* Sn5MgO6 (#99), +0.75% (001) biaxial strain: SCAN calculated band gap 0.68 eV
* GaAlN2 (P3m1), -2% biaxial strain in the (0001) plane: GGA-PBEsol calculated band gap 2.88 eV